We ran SCAN on Hf4TiC5 [R-3m] and found that its DOS near E$_{F}$ (about ±0.4 eV) is 0.136 states/eV per atom.